According to r²SCAN+rVV10, the silver beryllium tin selenide Ag2BeSnSe4 [I-42m, tetragonal] has a theoretical density of 5.68 g/cc, an energy above the lowest-energy combination of other phases of 54 meV per atom and an E_coh per atom of 3.46 eV/atom.